NiCo2Fe in #123
functional: RPBE
mean atomic volume: 11.6 A^3/atom

Cu3AgO2 in #166
functional: PBE+U+D3(BJ)
remark: without LO-TO splitting
highest phonon wavenumber at q = 0 (without LO–TO splitting): 602 cm⁻¹

orthorhombic NiGe in #62
functional: GGA-PBEsol
average DOS within approximately ±0.4 eV of the Fermi level: 0.310 states/eV per atom

MoCrO6 in Amm2
functional: PBE0
computed minimum direct band gap: 4.072 eV

HfSiC2 in #156
functional: AM05
mean atomic volume: 12.9 A^3/atom

tetragonal YOCl in P4/nmm, -1.5% biaxial strain in the (001) plane
functional: HSE06@PBE
computed minimum direct band gap: 6.469 eV

AlGaIn2O4 in #164
functional: SevenNet-l3i5 (machine-learned potential)
remark: without LO-TO splitting
highest phonon wavenumber at q = 0 (without LO–TO splitting): 641 cm⁻¹

Zr3SiO8 in #71
functional: GGA-PBEsol
mean atomic volume: 11.4 A^3/atom

GaAgTe2 in #122
functional: LDA
minimum optical phonon frequency ω_min at the Γ point (imaginary modes negative): 26.93 cm⁻¹

SnPbO2, 2D sheet, uniaxial ΔL/L0 = +1% along the in-plane direction orthogonal to a shortest lattice vector
functional: LDA
electron affinity χ: 2.48 eV

ZrHf3N4 in #139, under biaxial strain of +2.4% in the (110) plane
functional: GGA-PBE
lattice strain perpendicular to the (110) planes: -1.610 %

WMo2N3 in P-3m1, -2% uniaxial strain along [1-100]
functional: MACE-MPA-0 (machine-learned potential)
mean atomic volume: 9.9 A^3/atom

cubic perovskite NiKF3
functional: RPBE
largest atomic spin magnetic moment: 1.600 μB
experiment: ordered moment 2.2 μB (cubic, for Ni, 4.2 K)

TaTiHfN3 in #156
functional: r²SCAN
remark: doubtful: it includes the strain energy of another functional's geometry
formation enthalpy: -1.59 eV atom⁻¹

Ag6GeCrS8 in #6, +2% (010) biaxial strain, out-of-plane dimension fixed
functional: HSE06
computed band gap Eg: 0.75 eV

GeInSbS4 in #119
functional: SCAN
remark: doubtful
average DOS within approximately ±0.2 eV of the Fermi level: 0.081 states/eV per atom

AlIn2P3 in #164
functional: GGA-PBEsol
mean atomic volume: 18.9 A^3/atom

RuMoWO9 in #99
functional: GGA-PBEsol
mean atomic volume: 13.4 A^3/atom

WMoSe4 in #187
functional: PBE+D3(BJ)
formation enthalpy: -0.62 eV atom⁻¹

4H-ZnS in P63mc, -0.8% biaxial strain in the (0001) plane
functional: GGA-PBE
lattice parameter along the a axis: 3.822 Å
lattice parameter c: 12.67 Å
density ρ: 4.040 g/cm³
avg. NN distance rNN: 2.350 Å
min. S–1NN distance: 2.349 Å
distance from S to its farthest first-shell neighbor: 2.362 Å
experiment: unstrained ZnS (4H, P63mc): a = 3.82, c = 12.48 Å; unstrained ZnS (wurtzite, P63mc): density 4.088 g/cm³

wurtzite AlSb
functional: r²SCAN+D3(BJ)
formation enthalpy: -0.23 eV atom⁻¹
experiment: AlSb (zincblende, F-43m): formation enthalpy -50.2 kJ/mol (300 K)

Al2Ga2SbAs3 in #38, +1.5% uniaxial deformation along [010]
functional: GGA-PBEsol
computed band gap Eg: 0.26 eV

Cd2MgTe3 in #44
functional: GGA-PBE
electron effective mass: 0.11 m_0

Hf3SnO8 in #156
functional: GGA-PBEsol
directional harmonic mean hole mass ⟨1/mh*⟩⁻¹: 1.701 m_0

GaIn3Se2S2 in #156, under biaxial strain of +1.5% in the (0001) plane
functional: PBE0@PBE
computed minimum direct band gap: 1.245 eV

Mo3W2NbS6Se6 in #189, +3% uniaxial deformation along [0001]
functional: rev-vdW-DF2
mean atomic volume: 19.8 A^3/atom

Ti2PbSrO6 in #123
functional: r²SCAN+rVV10
computed band gap Eg: 2.30 eV
experiment: Pb0.5Sr0.5TiO3 (alloy): optical gap 3.55 eV (film)

TiZrSr2O6 in #38
functional: GGA-PBEsol
formation enthalpy: -3.30 eV atom⁻¹

NiAlLa2O6 in #123
functional: GGA-PBEsol
mean atomic volume: 10.8 A^3/atom

AuCu2Ti in F-43m
functional: r²SCAN
average DOS within approximately ±0.2 eV of the Fermi level: 0.804 states/eV per atom
average Fermi velocity: 3.347 10⁵ m/s

ε-InSe, under biaxial strain of -2.4% in the (0001) plane
functional: PBE+D3(BJ)
ΔE vs. the undeformed cell: 8.401 meV/atom
mean in-plane stress σ∥ (positive = tensile): -1.983 GPa

h-BN in #194
functional: r²SCAN+rVV10
lattice parameter along the a axis: 2.501 Å
lattice parameter c: 6.532 Å
density ρ: 2.329 g/cm³
avg. NN distance rNN: 1.444 Å
min. N–1NN distance: 1.444 Å
distance from N to its farthest first-shell neighbor: 1.444 Å
experiment: a = 2.504, c = 6.661 Å (hexagonal (h-BN)), density 2.18 g/cm³ (hexagonal (h-BN))